DFT results

* monoclinic Te2O5 in P21: AFQMC on cohesion (with the RPA's size correction) atomisation energy per atom calculated with AFQMC 3.603 eV per atom, correlation fraction of the cohesive energy (E_coh^corr/E_coh) 69 %
* Rb2LiSbCl6 in Fm-3m: AFQMC on cohesion (with the RPA's size correction) atomisation energy per atom calculated with AFQMC 3.173 eV per atom, correlation fraction of the cohesive energy (E_coh^corr/E_coh) 36 %
* trigonal BaSn2Cl6 in P-31m: AFQMC on cohesion (with the RPA's size correction) atomisation energy per atom calculated with AFQMC 3.59 eV per atom, correlation fraction of the cohesive energy (E_coh^corr/E_coh) 34.4 %
* tetragonal MgZrN2 in I41/amd: AFQMC on cohesion (with the RPA's size correction) atomisation energy per atom calculated with AFQMC 5.92 eV per atom, correlation fraction of the cohesive energy (E_coh^corr/E_coh) 40 %
* ilmenite NaSbO3 in R-3: AFQMC on cohesion (with the RPA's size correction) atomisation energy per atom calculated with AFQMC 4.19 eV per atom, correlation fraction of the cohesive energy (E_coh^corr/E_coh) 49.2 %
* rhombohedral BiMgO3 in R3: AFQMC on cohesion (with the RPA's size correction) atomisation energy per atom calculated with AFQMC 4.26 eV per atom, correlation fraction of the cohesive energy (E_coh^corr/E_coh) 54.3 %
* orthorhombic CaAs2 in Pna21: AFQMC on cohesion (with the RPA's size correction) atomisation energy per atom calculated with AFQMC 3.21 eV per atom, correlation fraction of the cohesive energy (E_coh^corr/E_coh) 52 %